DFT results

Calculations on a Cl atom (bonded to Ga; accepting an H bond from O; one of 2 alike) of intact adsorbed GaCl3 on amorphous HfO2 with 6.7 OH per nm² (coverage 0.84 per nm²) with r²SCAN+rVV10 (remark: one small patch, and a learned potential made the glass; a bond of the surface opens) yield a Cl–Ga bond length of 2.18 angstrom, a H···A hydrogen-bond length (accepted from O) of 2.14 angstrom and a z coordinate relative to the highest non-hydrogen atom of the slab without adsorbate of 0.5 angstrom.
With r²SCAN+rVV10, we obtain for a Cl atom (bonded to Ga of the surface; accepting 3 H bonds from O) of reacted HCl (split into Cl (on Ga) and H (on O)) on hydroxylated β-Ga<sub>2</sub>O<sub>3</sub>(010) at a terminal OH coverage of 5.8 nm⁻² and a bridging OH coverage of 5.8 nm⁻² (θ = 0.73 nm⁻²) (remark: other products may be lower) a d(Cl–Ga_surf) of 2.45 angstrom, a d<sub>min</sub>(H···A) for H-bonds accepted from O of 2.22 angstrom and a z coordinate relative to the highest non-hydrogen atom of the slab without adsorbate of 0.1 angstrom.
With r²SCAN+rVV10, we obtain for a Cl atom (bonded to Ga of the surface; accepting an H bond from O) of reacted SiMe3Cl (split into C3H10OSi (with OH from the slab, with no bond to the surface) and Cl (on Ga)) on GaN(0001) with 0.75 ML OH and 0.25 ML H<sub>2</sub>O together capping every top Ga atom (θ = 0.95 nm⁻²) (remark: the slab has an unscreened polarization field; the surface is metastable, as it has a lower form; other products may be lower) a d(Cl–Ga_surf) of 2.20 angstrom, a H···A hydrogen-bond length (accepted from O) of 2.53 angstrom and a z coordinate relative to the highest non-hydrogen atom of the slab without adsorbate of 0.3 angstrom.